First-principles data

r²SCAN run on SrScO(BO3) (Pnma) finished: static relative permittivity = 12